Relaxed structures from a DFT study of Ge at the coincidence interface of Cu(111) with N-terminated WC-type TaN(0001)

They can include metastable forms and reference structures, such as a clean host or a free molecule. Learned potentials proposed many of the starting structures, and made any amorphous part.

A periodic cell (Cu83GeN36Ta27), relaxed in r2SCAN with the first 30 atoms held:
147
Lattice="7.5849 4.3791 0 -7.5849 4.3791 0 0 0 23.9352" pbc="T T T"
Ta 0.839 1.458 19.832
Ta -1.682 2.921 19.832
Ta 3.375 2.921 19.832
Ta -4.218 4.385 19.832
Ta 0.839 4.386 19.832
Ta 5.896 4.386 19.832
Ta -1.69 5.837 19.832
Ta 3.367 5.837 19.832
Ta 0.846 7.3 19.832
N -3.373 2.922 20.979
N 1.684 2.921 20.979
N -0.844 7.301 20.979
N -0.844 1.462 21.097
N -5.901 4.381 21.088
N -0.844 4.381 21.088
N 4.212 4.381 21.088
N -3.372 5.841 21.097
N 1.684 5.841 21.097
Cu 0.449 0.778 22.65
Cu -0.899 2.923 22.65
Cu 4.158 2.923 22.65
Cu -4.611 5.063 22.65
Cu 0.446 5.063 22.65
Cu 5.502 5.063 22.65
Cu -2.079 5.157 22.65
Cu 2.977 5.157 22.65
Cu 1.63 7.302 22.65
Cu -3.373 2.922 22.855
Cu 1.684 2.921 22.855
Cu -0.844 7.301 22.855
Cu -2.103 2.169 0.838
Cu 0.397 2.195 0.838
Cu 2.954 2.169 0.838
Cu -5.901 4.381 0.772
Cu -3.357 4.396 0.839
Cu -0.845 4.379 0.773
Cu 1.698 4.397 0.837
Cu 4.211 4.38 0.772
Cu 6.755 4.396 0.839
Cu 0.425 6.549 0.839
Cu -2.13 6.575 0.839
Cu 2.926 6.575 0.839
Cu -0.844 1.462 2.902
Cu 1.681 1.455 2.879
Cu -4.639 3.656 2.881
Cu -2.101 3.651 2.88
Cu 0.418 3.656 2.879
Cu 2.955 3.651 2.878
Cu 5.473 3.656 2.881
Cu -3.373 5.841 2.901
Cu -0.847 5.832 2.88
Cu 1.683 5.841 2.901
Cu 4.209 5.833 2.881
Cu 0.427 8.032 2.88
Cu 0.423 0.736 4.948
Cu -3.369 2.921 4.944
Cu -0.837 2.923 4.946
Cu 1.687 2.921 4.944
Cu 4.213 2.922 4.947
Cu -4.636 5.115 4.946
Cu -2.107 5.11 4.946
Cu 0.424 5.109 4.947
Cu 2.948 5.108 4.946
Cu 5.478 5.113 4.945
Cu -0.841 7.3 4.941
Cu 1.688 7.303 4.946
Cu -2.096 2.197 7.007
Cu 0.425 2.189 7.026
Cu 2.954 2.195 7.024
Cu -5.898 4.379 6.993
Cu -3.378 4.388 7.006
Cu -0.844 4.384 6.993
Cu 1.684 4.382 7.024
Cu 4.219 4.384 6.993
Cu 6.743 4.387 7.006
Cu -2.109 6.567 7.006
Cu 0.429 6.57 7.005
Cu 2.951 6.562 7.006
Cu 1.708 1.416 9.058
Cu -0.856 1.453 9.11
Cu -4.649 3.633 9.054
Cu 5.471 3.646 9.057
Cu -2.111 3.679 9.054
Cu 0.375 3.661 9.058
Cu 2.984 3.693 9.057
Cu -3.35 5.835 9.11
Cu -0.829 5.837 9.057
Cu 4.243 5.836 9.054
Cu 1.687 5.863 9.11
Cu 0.424 8.045 9.057
Cu -3.368 2.922 10.985
Ge 1.688 2.923 10.981
Cu -0.84 7.302 10.99
Cu 0.434 0.771 11.174
Cu -0.913 2.92 11.176
Cu 4.179 2.913 11.175
Cu -4.594 5.051 11.178
Cu 0.452 5.085 11.176
Cu 5.504 5.064 11.189
Cu -2.074 5.157 11.189
Cu 2.986 5.176 11.176
Cu 1.635 7.306 11.189
N -0.841 1.465 12.757
N -5.898 4.382 12.754
N -0.845 4.381 12.753
N 4.213 4.385 12.754
N -3.375 5.843 12.757
N 1.686 5.839 12.757
N -3.372 2.923 12.863
N 1.686 2.922 12.851
N -0.844 7.301 12.867
Ta 0.837 1.45 14.03
Ta -1.677 2.922 14.01
Ta 3.384 2.924 14.03
Ta -4.218 4.389 14.011
Ta 0.835 4.392 14.03
Ta 5.899 4.383 14.013
Ta -1.687 5.841 14.014
Ta 3.366 5.834 14.011
Ta 0.843 7.301 14.013
N -0.844 1.462 15.503
N -3.372 2.922 15.505
N 1.685 2.922 15.505
N -5.901 4.38 15.503
N -0.844 4.383 15.503
N 4.214 4.382 15.503
N -3.371 5.841 15.503
N 1.684 5.842 15.503
N -0.843 7.301 15.513
Ta 0.842 1.463 16.924
Ta -1.687 2.922 16.923
Ta 3.37 2.922 16.924
Ta -4.214 4.381 16.923
Ta 0.842 4.381 16.924
Ta 5.899 4.381 16.924
Ta -1.686 5.842 16.924
Ta 3.37 5.842 16.923
Ta 0.842 7.301 16.924
N -0.844 1.463 18.343
N -3.372 2.922 18.337
N 1.685 2.922 18.338
N -5.9 4.382 18.342
N -0.844 4.381 18.343
N 4.212 4.382 18.342
N -3.373 5.841 18.344
N 1.685 5.841 18.344
N -0.844 7.301 18.337

A periodic cell (Cu83GeN36Ta27), relaxed in r2SCAN with the first 30 atoms held:
147
Lattice="7.5849 4.3791 0 -7.5849 4.3791 0 0 0 23.9352" pbc="T T T"
Ta 0.839 1.458 19.832
Ta -1.682 2.921 19.832
Ta 3.375 2.921 19.832
Ta -4.218 4.385 19.832
Ta 0.839 4.386 19.832
Ta 5.896 4.386 19.832
Ta -1.69 5.837 19.832
Ta 3.367 5.837 19.832
Ta 0.846 7.3 19.832
N -3.373 2.922 20.979
N 1.684 2.921 20.979
N -0.844 7.301 20.979
N -0.844 1.462 21.097
N -5.901 4.381 21.088
N -0.844 4.381 21.088
N 4.212 4.381 21.088
N -3.372 5.841 21.097
N 1.684 5.841 21.097
Cu 0.449 0.778 22.65
Cu -0.899 2.923 22.65
Cu 4.158 2.923 22.65
Cu -4.611 5.063 22.65
Cu 0.446 5.063 22.65
Cu 5.502 5.063 22.65
Cu -2.079 5.157 22.65
Cu 2.977 5.157 22.65
Cu 1.63 7.302 22.65
Cu -3.373 2.922 22.855
Cu 1.684 2.921 22.855
Cu -0.844 7.301 22.855
Cu -2.102 2.169 0.837
Cu 0.398 2.194 0.836
Cu 2.955 2.169 0.839
Cu -5.901 4.379 0.773
Cu -3.357 4.397 0.838
Cu -0.844 4.379 0.771
Cu 1.7 4.397 0.836
Cu 4.212 4.379 0.773
Cu 6.756 4.395 0.839
Cu 0.426 6.547 0.837
Cu -2.13 6.574 0.839
Cu 2.928 6.574 0.84
Cu -0.84 1.463 2.9
Cu 1.684 1.454 2.879
Cu -4.635 3.656 2.879
Cu -2.098 3.652 2.878
Cu 0.422 3.655 2.874
Cu 2.958 3.652 2.879
Cu 5.477 3.656 2.879
Cu -3.369 5.842 2.904
Cu -0.844 5.833 2.879
Cu 1.688 5.841 2.899
Cu 4.215 5.835 2.881
Cu 0.43 8.029 2.88
Cu 0.426 0.728 4.945
Cu -3.364 2.923 4.945
Cu -0.835 2.922 4.942
Cu 1.692 2.921 4.942
Cu 4.221 2.924 4.947
Cu -4.633 5.112 4.946
Cu -2.103 5.111 4.948
Cu 0.427 5.112 4.942
Cu 2.958 5.112 4.944
Cu 5.485 5.11 4.946
Cu -0.838 7.298 4.944
Cu 1.696 7.3 4.944
Cu -2.106 2.186 7.004
Cu 0.427 2.168 7.003
Cu 2.969 2.188 7.011
Cu -5.891 4.377 6.994
Cu -3.373 4.387 7.014
Cu -0.845 4.384 6.985
Cu 1.702 4.391 7
Cu 4.222 4.379 6.997
Cu 6.742 4.384 7.015
Cu -2.104 6.564 7.015
Cu 0.435 6.583 7.004
Cu 2.953 6.563 7.016
Cu -0.845 1.45 9.138
Cu 1.727 1.418 9.07
Cu -4.646 3.639 9.064
Ge 0.408 3.64 9.059
Cu 5.468 3.647 9.066
Cu -2.113 3.674 9.067
Cu 2.991 3.672 9.072
Cu -3.359 5.84 9.133
Cu -0.828 5.842 9.066
Cu 4.234 5.824 9.066
Cu 1.699 5.856 9.138
Cu 0.433 8.053 9.065
Cu -3.372 2.925 10.991
Cu 1.673 2.93 10.992
Cu -0.841 7.302 10.992
Cu 0.443 0.769 11.211
Cu -0.914 2.914 11.219
Cu 4.155 2.919 11.197
Cu -4.609 5.071 11.196
Cu 0.453 5.085 11.215
Cu 5.505 5.059 11.195
Cu -2.088 5.166 11.21
Cu 2.987 5.168 11.209
Cu 1.637 7.307 11.195
N -0.844 1.463 12.761
N -5.899 4.384 12.752
N -0.844 4.386 12.753
N 4.214 4.384 12.752
N -3.373 5.845 12.76
N 1.684 5.843 12.761
N -3.373 2.922 12.867
N 1.685 2.921 12.865
N -0.843 7.305 12.868
Ta 0.839 1.459 14.018
Ta -1.681 2.924 14.018
Ta 3.375 2.925 14.016
Ta -4.216 4.388 14.015
Ta 0.84 4.385 14.019
Ta 5.895 4.386 14.016
Ta -1.689 5.84 14.017
Ta 3.368 5.839 14.017
Ta 0.847 7.302 14.015
N -0.844 1.464 15.505
N -3.372 2.923 15.51
N 1.685 2.923 15.509
N -5.9 4.382 15.504
N -0.844 4.383 15.504
N 4.212 4.383 15.505
N -3.372 5.842 15.506
N 1.684 5.842 15.505
N -0.844 7.302 15.51
Ta 0.842 1.463 16.924
Ta -1.687 2.922 16.924
Ta 3.369 2.922 16.924
Ta -4.215 4.382 16.924
Ta 0.842 4.382 16.924
Ta 5.898 4.382 16.924
Ta -1.687 5.842 16.924
Ta 3.37 5.842 16.924
Ta 0.841 7.302 16.924
N -0.844 1.463 18.344
N -3.373 2.922 18.338
N 1.684 2.922 18.338
N -5.901 4.382 18.343
N -0.844 4.382 18.343
N 4.213 4.382 18.343
N -3.373 5.842 18.344
N 1.684 5.842 18.344
N -0.844 7.301 18.337

A periodic cell (Cu83GeN36Ta27), relaxed in r2SCAN with the first 30 atoms held:
147
Lattice="7.5849 4.3791 0 -7.5849 4.3791 0 0 0 23.9352" pbc="T T T"
Ta 0.839 1.458 19.832
Ta -1.682 2.921 19.832
Ta 3.375 2.921 19.832
Ta -4.218 4.385 19.832
Ta 0.839 4.386 19.832
Ta 5.896 4.386 19.832
Ta -1.69 5.837 19.832
Ta 3.367 5.837 19.832
Ta 0.846 7.3 19.832
N -3.373 2.922 20.979
N 1.684 2.921 20.979
N -0.844 7.301 20.979
N -0.844 1.462 21.097
N -5.901 4.381 21.088
N -0.844 4.381 21.088
N 4.212 4.381 21.088
N -3.372 5.841 21.097
N 1.684 5.841 21.097
Cu 0.449 0.778 22.65
Cu -0.899 2.923 22.65
Cu 4.158 2.923 22.65
Cu -4.611 5.063 22.65
Cu 0.446 5.063 22.65
Cu 5.502 5.063 22.65
Cu -2.079 5.157 22.65
Cu 2.977 5.157 22.65
Cu 1.63 7.302 22.65
Cu -3.373 2.922 22.855
Cu 1.684 2.921 22.855
Cu -0.844 7.301 22.855
Cu -2.103 2.17 0.836
Cu 0.398 2.197 0.837
Cu 2.955 2.17 0.838
Cu -5.901 4.38 0.772
Cu -3.358 4.397 0.837
Cu -0.845 4.38 0.772
Cu 1.7 4.397 0.838
Cu 4.212 4.38 0.773
Cu 6.756 4.397 0.836
Cu 0.425 6.549 0.837
Cu -2.13 6.575 0.838
Cu 2.927 6.576 0.838
Cu -0.841 1.464 2.895
Cu 1.684 1.457 2.878
Cu -4.637 3.659 2.88
Cu -2.099 3.653 2.878
Cu 0.421 3.657 2.879
Cu 2.959 3.654 2.879
Cu 5.478 3.658 2.879
Cu -3.369 5.844 2.898
Cu -0.844 5.834 2.879
Cu 1.687 5.843 2.897
Cu 4.214 5.836 2.879
Cu 0.429 8.033 2.878
Cu 0.426 0.735 4.942
Cu -3.369 2.926 4.944
Cu -0.837 2.926 4.942
Cu 1.695 2.927 4.944
Cu 4.221 2.924 4.944
Cu -4.63 5.117 4.944
Cu -2.105 5.113 4.944
Cu 0.428 5.115 4.944
Cu 2.953 5.115 4.944
Cu 5.483 5.115 4.942
Cu -0.837 7.299 4.944
Cu 1.69 7.303 4.944
Cu -2.106 2.202 6.996
Cu 0.435 2.194 6.994
Cu 2.963 2.196 7.014
Cu -5.885 4.379 6.985
Cu -3.371 4.391 7.014
Cu -0.839 4.394 6.985
Cu 1.686 4.391 7.015
Cu 4.21 4.378 6.985
Cu 6.743 4.377 6.995
Cu -2.106 6.565 7.014
Cu 0.435 6.574 7.015
Cu 2.95 6.565 7.015
Cu 1.725 1.448 9.066
Ge -0.839 1.463 9.14
Cu -4.648 3.644 9.062
Cu 5.451 3.632 9.066
Cu -2.105 3.692 9.066
Cu 0.41 3.661 9.067
Cu 2.955 3.674 9.062
Cu -3.367 5.844 9.131
Cu -0.821 5.832 9.062
Cu 1.69 5.843 9.134
Cu 4.22 5.825 9.067
Cu 0.442 8.043 9.066
Cu -3.379 2.928 10.996
Cu 1.697 2.93 10.996
Cu -0.838 7.291 10.995
Cu 0.463 0.782 11.213
Cu -0.901 2.932 11.213
Cu 4.163 2.917 11.195
Cu -4.602 5.069 11.195
Cu 0.455 5.069 11.195
Cu 5.502 5.054 11.213
Cu -2.082 5.16 11.195
Cu 2.975 5.161 11.196
Cu 1.635 7.297 11.196
N -0.844 1.463 12.762
N -5.899 4.381 12.753
N -0.841 4.385 12.753
N 4.211 4.384 12.753
N -3.372 5.843 12.759
N 1.685 5.842 12.758
N -3.372 2.921 12.869
N 1.683 2.923 12.869
N -0.843 7.303 12.869
Ta 0.841 1.459 14.02
Ta -1.681 2.924 14.02
Ta 3.376 2.923 14.015
Ta -4.216 4.386 14.016
Ta 0.841 4.386 14.016
Ta 5.897 4.385 14.02
Ta -1.689 5.837 14.016
Ta 3.368 5.838 14.016
Ta 0.847 7.301 14.015
N -0.843 1.463 15.505
N -3.371 2.922 15.51
N 1.685 2.922 15.511
N -5.9 4.382 15.504
N -0.844 4.382 15.504
N 4.214 4.381 15.504
N -3.372 5.842 15.505
N 1.685 5.842 15.505
N -0.844 7.301 15.511
Ta 0.842 1.462 16.924
Ta -1.687 2.922 16.925
Ta 3.37 2.922 16.924
Ta -4.215 4.381 16.924
Ta 0.842 4.382 16.924
Ta 5.899 4.381 16.925
Ta -1.686 5.842 16.924
Ta 3.37 5.842 16.924
Ta 0.842 7.301 16.924
N -0.844 1.462 18.344
N -3.373 2.922 18.338
N 1.685 2.922 18.338
N -5.9 4.382 18.343
N -0.844 4.382 18.343
N 4.213 4.382 18.343
N -3.372 5.841 18.344
N 1.684 5.841 18.344
N -0.844 7.301 18.338

A periodic cell (Cu83GeN36Ta27), relaxed in r2SCAN with the first 30 atoms held:
147
Lattice="7.5849 4.3791 0 -7.5849 4.3791 0 0 0 23.9352" pbc="T T T"
Ta 0.839 1.458 19.832
Ta -1.682 2.921 19.832
Ta 3.375 2.921 19.832
Ta -4.218 4.385 19.832
Ta 0.839 4.386 19.832
Ta 5.896 4.386 19.832
Ta -1.69 5.837 19.832
Ta 3.367 5.837 19.832
Ta 0.846 7.3 19.832
N -3.373 2.922 20.979
N 1.684 2.921 20.979
N -0.844 7.301 20.979
N -0.844 1.462 21.097
N -5.901 4.381 21.088
N -0.844 4.381 21.088
N 4.212 4.381 21.088
N -3.372 5.841 21.097
N 1.684 5.841 21.097
Cu 0.449 0.778 22.65
Cu -0.899 2.923 22.65
Cu 4.158 2.923 22.65
Cu -4.611 5.063 22.65
Cu 0.446 5.063 22.65
Cu 5.502 5.063 22.65
Cu -2.079 5.157 22.65
Cu 2.977 5.157 22.65
Cu 1.63 7.302 22.65
Cu -3.373 2.922 22.855
Cu 1.684 2.921 22.855
Cu -0.844 7.301 22.855
Cu -2.1 2.168 0.838
Cu 0.4 2.194 0.836
Cu 2.957 2.168 0.837
Cu -5.899 4.379 0.771
Cu -3.356 4.396 0.836
Cu -0.843 4.379 0.772
Cu 1.702 4.395 0.838
Cu 4.214 4.379 0.772
Cu 6.758 4.396 0.837
Cu 0.428 6.547 0.836
Cu -2.128 6.574 0.837
Cu 2.928 6.574 0.836
Cu -0.837 1.46 2.899
Cu 1.687 1.452 2.876
Cu -2.097 3.649 2.876
Cu 2.961 3.649 2.877
Cu -4.632 3.654 2.878
Cu 0.424 3.652 2.877
Cu 5.479 3.653 2.877
Cu -3.367 5.839 2.898
Cu -0.842 5.832 2.879
Cu 1.69 5.84 2.898
Cu 4.214 5.832 2.877
Cu 0.434 8.029 2.875
Cu 0.431 0.728 4.944
Cu -3.362 2.919 4.945
Cu -0.835 2.921 4.94
Cu 1.697 2.916 4.942
Cu 4.225 2.919 4.943
Cu -4.626 5.109 4.94
Cu -2.1 5.107 4.944
Cu 0.431 5.107 4.939
Cu 2.957 5.107 4.942
Cu 5.486 5.111 4.937
Cu -0.83 7.3 4.937
Cu 1.697 7.299 4.942
Cu -2.09 2.189 7.007
Cu 0.425 2.187 6.999
Cu 2.973 2.187 7.009
Cu -5.883 4.378 6.99
Cu -3.362 4.384 7.012
Cu -0.827 4.378 6.988
Cu 1.693 4.378 7.007
Cu 4.227 4.38 6.985
Cu 6.749 4.385 7.003
Cu -2.088 6.565 6.999
Cu 0.442 6.566 7.001
Cu 2.96 6.556 7.008
Cu 1.699 1.452 9.025
Cu -4.642 3.624 9.043
Cu 5.476 3.646 9.047
Cu -2.073 3.662 9.047
Cu 2.972 3.676 9.049
Cu 0.434 8.043 9.041
Cu -0.835 1.46 9.111
Cu 0.417 3.637 9.064
Cu -0.798 5.823 9.05
Cu 1.701 5.823 9.108
Cu 4.247 5.82 9.061
Cu -3.327 5.851 9.099
Cu -3.382 2.95 10.986
Cu 1.723 2.866 10.983
Cu -0.837 7.302 10.976
Cu 0.394 0.759 11.157
Cu -0.886 2.904 11.188
Cu 4.217 2.961 11.158
Cu 0.489 5.01 11.189
Ge -4.604 5.054 11.211
Cu 2.988 5.144 11.186
Cu 5.495 5.096 11.182
Cu -1.994 5.153 11.152
Cu 1.599 7.225 11.155
N -5.865 4.409 12.729
N -0.848 4.383 12.746
N -3.419 5.822 12.735
N -0.844 1.463 12.759
N 4.213 4.386 12.752
N 1.685 5.846 12.753
N -3.377 2.933 12.875
N 1.689 2.916 12.864
N -0.845 7.299 12.854
Ta 0.832 1.466 14.021
Ta -1.681 2.925 14.015
Ta 3.372 2.932 14.02
Ta 0.837 4.388 14.014
Ta 5.899 4.381 14.008
Ta -1.689 5.835 14.011
Ta 3.364 5.838 14.014
Ta 0.847 7.3 14.012
Ta -4.21 4.37 14.065
N -0.845 1.463 15.504
N -3.371 2.919 15.518
N 1.683 2.923 15.509
N -5.903 4.381 15.507
N -0.846 4.385 15.5
N 4.212 4.383 15.503
N -3.372 5.843 15.507
N 1.681 5.844 15.502
N -0.843 7.298 15.502
Ta 0.84 1.463 16.924
Ta -1.687 2.922 16.925
Ta 3.369 2.923 16.924
Ta -4.216 4.382 16.931
Ta 0.841 4.383 16.923
Ta 5.898 4.381 16.921
Ta -1.687 5.842 16.922
Ta 3.369 5.841 16.925
Ta 0.84 7.301 16.922
N -0.844 1.462 18.343
N -3.372 2.921 18.339
N 1.684 2.922 18.338
N -5.902 4.382 18.344
N -0.845 4.382 18.342
N 4.213 4.381 18.342
N -3.372 5.843 18.345
N 1.684 5.842 18.343
N -0.845 7.301 18.337

A slab (Cu84GeN36Ta27), relaxed in r2SCAN with the first 30 atoms held:
148
Lattice="7.5849 4.3791 0 -7.5849 4.3791 0 0 0 35.15" pbc="T T F"
Ta 0.838 1.462 13.418
Ta -1.683 2.925 13.418
Ta 3.374 2.925 13.418
Ta -4.218 4.389 13.418
Ta 0.839 4.39 13.418
Ta 5.895 4.39 13.418
Ta -1.69 5.841 13.418
Ta 3.366 5.841 13.418
Ta 0.846 7.304 13.418
N -3.373 2.926 14.565
N 1.684 2.925 14.565
N -0.845 7.305 14.565
N -0.845 1.466 14.683
N -5.901 4.385 14.675
N -0.845 4.385 14.675
N 4.212 4.385 14.675
N -3.373 5.845 14.683
N 1.684 5.845 14.683
Cu 0.448 0.782 16.236
Cu -0.899 2.927 16.236
Cu 4.157 2.927 16.236
Cu -4.612 5.067 16.236
Cu 0.445 5.067 16.236
Cu 5.502 5.067 16.236
Cu -2.08 5.161 16.236
Cu 2.977 5.161 16.236
Cu 1.629 7.306 16.236
Cu -3.373 2.926 16.441
Cu 1.684 2.925 16.441
Cu -0.845 7.305 16.441
Ge -0.004 0.01 5.127
N -0.784 1.361 6.402
N -6.025 4.386 6.402
N -0.784 7.413 6.403
N -3.385 2.907 6.482
N 1.674 2.912 6.494
N -0.823 4.386 6.482
N 4.228 4.387 6.494
N -3.384 5.864 6.482
N 1.673 5.862 6.494
Ta -1.689 2.928 7.539
Ta 3.371 2.922 7.524
Ta -4.213 4.386 7.539
Ta 0.837 4.386 7.524
Ta -1.69 5.842 7.539
Ta 3.37 5.848 7.524
Ta 0.863 1.505 7.607
Ta 5.852 4.385 7.607
Ta 0.862 7.268 7.606
N -0.852 1.479 9.084
N -3.367 2.936 9.104
N 1.682 2.923 9.118
N -5.887 4.386 9.084
N -0.857 4.385 9.104
N 4.215 4.385 9.118
N -3.367 5.834 9.104
N 1.682 5.848 9.118
N -0.852 7.292 9.084
Ta 0.84 1.465 10.513
Ta -1.689 2.928 10.505
Ta 3.37 2.924 10.509
Ta -4.213 4.385 10.505
Ta 0.839 4.385 10.509
Ta 5.899 4.385 10.513
Ta -1.689 5.843 10.505
Ta 3.37 5.847 10.51
Ta 0.839 7.306 10.513
N -0.845 1.466 11.933
N -3.373 2.925 11.925
N 1.684 2.926 11.925
N -5.901 4.385 11.932
N -0.844 4.386 11.93
N 4.211 4.385 11.93
N -3.373 5.845 11.931
N 1.684 5.845 11.931
N -0.845 7.305 11.927
Cu -5.902 4.384 18.298
Cu -0.845 4.384 18.298
Cu 4.211 4.384 18.298
Cu -2.103 2.175 18.366
Cu 0.398 2.2 18.366
Cu 2.954 2.175 18.366
Cu -3.358 4.401 18.365
Cu 1.698 4.401 18.365
Cu 6.755 4.401 18.365
Cu -2.13 6.579 18.366
Cu 0.425 6.554 18.366
Cu 2.926 6.579 18.366
Cu -0.846 1.466 20.435
Cu 1.68 1.457 20.412
Cu -4.642 3.66 20.411
Cu -2.102 3.656 20.411
Cu 0.415 3.66 20.411
Cu 2.954 3.656 20.411
Cu 5.471 3.66 20.411
Cu -3.374 5.845 20.435
Cu -0.848 5.837 20.412
Cu 1.683 5.845 20.435
Cu 4.208 5.837 20.411
Cu 0.426 8.035 20.411
Cu 0.421 0.735 22.487
Cu -3.372 2.925 22.474
Cu -0.843 2.927 22.486
Cu 1.685 2.925 22.474
Cu 4.213 2.927 22.486
Cu -4.638 5.114 22.487
Cu -2.107 5.114 22.487
Cu 0.419 5.114 22.487
Cu 2.949 5.114 22.487
Cu 5.475 5.114 22.487
Cu -0.843 7.304 22.474
Cu 1.685 7.306 22.486
Cu -2.108 2.196 24.549
Cu 0.422 2.196 24.549
Cu 2.948 2.196 24.549
Cu -3.372 4.384 24.549
Cu 1.685 4.384 24.549
Cu 6.742 4.384 24.549
Cu -2.107 6.575 24.549
Cu 0.42 6.575 24.549
Cu 2.95 6.575 24.549
Cu -5.9 4.385 24.551
Cu -0.844 4.385 24.551
Cu 4.213 4.385 24.551
Cu -0.841 1.467 26.608
Cu 1.687 1.466 26.609
Cu -4.633 3.656 26.609
Cu -2.105 3.656 26.609
Cu 0.423 3.656 26.609
Cu 2.951 3.656 26.609
Cu 5.48 3.656 26.609
Cu -3.369 5.846 26.608
Cu -0.841 5.846 26.609
Cu 1.687 5.846 26.608
Cu 4.215 5.846 26.609
Cu 0.423 8.035 26.609
Cu 0.422 0.736 28.65
Cu -3.37 2.925 28.65
Cu -0.842 2.926 28.65
Cu 1.686 2.925 28.65
Cu 4.214 2.926 28.65
Cu -4.635 5.115 28.65
Cu -2.106 5.115 28.65
Cu 0.422 5.115 28.65
Cu 2.95 5.115 28.65
Cu 5.478 5.115 28.65
Cu -0.842 7.305 28.65
Cu 1.686 7.305 28.65

A slab (Cu84GeN36Ta27), relaxed in r2SCAN with the first 30 atoms held:
148
Lattice="7.5849 4.3791 0 -7.5849 4.3791 0 0 0 35.15" pbc="T T F"
Ta 0.838 1.462 13.418
Ta -1.683 2.925 13.418
Ta 3.374 2.925 13.418
Ta -4.218 4.389 13.418
Ta 0.839 4.39 13.418
Ta 5.895 4.39 13.418
Ta -1.69 5.841 13.418
Ta 3.366 5.841 13.418
Ta 0.846 7.304 13.418
N -3.373 2.926 14.565
N 1.684 2.925 14.565
N -0.845 7.305 14.565
N -0.845 1.466 14.683
N -5.901 4.385 14.675
N -0.845 4.385 14.675
N 4.212 4.385 14.675
N -3.373 5.845 14.683
N 1.684 5.845 14.683
Cu 0.448 0.782 16.236
Cu -0.899 2.927 16.236
Cu 4.157 2.927 16.236
Cu -4.612 5.067 16.236
Cu 0.445 5.067 16.236
Cu 5.502 5.067 16.236
Cu -2.08 5.161 16.236
Cu 2.977 5.161 16.236
Cu 1.629 7.306 16.236
Cu -3.373 2.926 16.441
Cu 1.684 2.925 16.441
Cu -0.845 7.305 16.441
Ge 0.841 7.305 5.085
N -5.967 4.275 6.419
N 1.618 5.958 6.419
N -0.716 7.306 6.419
N -0.817 1.418 6.476
N -3.431 2.926 6.476
N 1.671 2.927 6.479
N -0.817 4.436 6.475
N 4.217 4.397 6.479
N -3.368 5.837 6.479
Ta 0.854 1.474 7.538
Ta -1.688 2.926 7.497
Ta 3.369 2.926 7.519
Ta -4.215 4.401 7.538
Ta 0.853 4.378 7.538
Ta 5.884 4.378 7.538
Ta 3.369 5.831 7.538
Ta -1.701 5.852 7.538
Ta 0.841 7.305 7.74
N -0.849 1.473 9.096
N -3.365 2.925 9.096
N 1.675 2.925 9.101
N -5.896 4.395 9.101
N -0.848 4.378 9.096
N 4.216 4.392 9.101
N -3.369 5.838 9.101
N 1.689 5.836 9.101
N -0.856 7.305 9.102
Ta 0.839 1.469 10.507
Ta -1.688 2.926 10.498
Ta 3.369 2.925 10.504
Ta -4.212 4.385 10.507
Ta 0.839 4.382 10.507
Ta 5.896 4.389 10.507
Ta -1.689 5.842 10.507
Ta 3.373 5.845 10.507
Ta 0.841 7.305 10.541
N -0.845 1.466 11.929
N -3.373 2.926 11.923
N 1.684 2.926 11.922
N -5.898 4.39 11.934
N -0.845 4.385 11.928
N 4.212 4.385 11.927
N -3.373 5.845 11.928
N 1.686 5.84 11.935
N -0.85 7.305 11.929
Cu -5.903 4.384 18.298
Cu -0.847 4.384 18.298
Cu 4.21 4.384 18.298
Cu -2.104 2.174 18.366
Cu 0.397 2.2 18.365
Cu 2.952 2.174 18.366
Cu -3.359 4.4 18.365
Cu 1.697 4.4 18.365
Cu 6.754 4.4 18.366
Cu -2.131 6.579 18.365
Cu 0.424 6.554 18.366
Cu 2.925 6.579 18.365
Cu -0.848 1.465 20.435
Cu 1.678 1.457 20.411
Cu -4.644 3.659 20.411
Cu -2.104 3.655 20.411
Cu 0.413 3.66 20.411
Cu 2.952 3.655 20.411
Cu 5.469 3.659 20.411
Cu -3.376 5.844 20.435
Cu -0.85 5.836 20.411
Cu 1.681 5.844 20.435
Cu 4.206 5.836 20.411
Cu 0.424 8.034 20.411
Cu 0.418 0.734 22.486
Cu -3.375 2.924 22.474
Cu -0.847 2.927 22.486
Cu 1.682 2.924 22.474
Cu 4.21 2.927 22.486
Cu -4.641 5.113 22.486
Cu -2.11 5.113 22.486
Cu 0.416 5.113 22.486
Cu 2.946 5.113 22.486
Cu 5.472 5.113 22.486
Cu -0.847 7.304 22.474
Cu 1.682 7.306 22.486
Cu -2.112 2.195 24.548
Cu 0.418 2.196 24.549
Cu 2.945 2.195 24.548
Cu -3.376 4.383 24.549
Cu 1.681 4.383 24.548
Cu 6.738 4.383 24.548
Cu -2.11 6.575 24.548
Cu 0.416 6.574 24.548
Cu 2.946 6.575 24.549
Cu -5.904 4.384 24.551
Cu -0.848 4.384 24.551
Cu 4.209 4.384 24.551
Cu -0.846 1.466 26.608
Cu 1.682 1.466 26.609
Cu -4.638 3.656 26.609
Cu -2.11 3.655 26.609
Cu 0.418 3.656 26.609
Cu 2.947 3.655 26.609
Cu 5.475 3.656 26.609
Cu -3.374 5.845 26.608
Cu -0.846 5.845 26.609
Cu 1.683 5.845 26.608
Cu 4.211 5.845 26.609
Cu 0.418 8.034 26.609
Cu 0.417 0.735 28.65
Cu -3.375 2.925 28.65
Cu -0.847 2.925 28.65
Cu 1.681 2.925 28.65
Cu 4.209 2.925 28.65
Cu -4.64 5.114 28.65
Cu -2.111 5.114 28.65
Cu 0.417 5.114 28.65
Cu 2.945 5.114 28.65
Cu 5.473 5.114 28.65
Cu -0.847 7.304 28.65
Cu 1.681 7.304 28.65
